First-principles data

Within PBEsol on r²SCAN+rVV10 geometries, a free-standing (011) film of 8 cation layers cut from polar orthorhombic (Pca21) Hf0.5Zr0.5O2 (polar axis c, Hf and Zr in alternate planes, 1×2 cell, with 1 × (OH⁻ added on the positive face and H⁺ added on the negative face) per 75 Å² cell) (remark: not checked against measurements; sensitive to the arrangement of H) is found to have a vacuum level offset ΔE_vac (positive polar face minus negative polar face) of -0.60 eV. a free-standing (111) film of 5 cation layers cut from polar orthorhombic (Pca21) ZrO2 (polar axis c, with 1 × (O replaced by 2 F) on each face per 46 Å² cell) was studied in PBEsol on r²SCAN+rVV10 geometries (remark: not checked against measurements; it may have no barrier to the lower form; only metastable), where its vacuum level offset ΔE_vac (positive polar face minus negative polar face) equals -1.15 eV.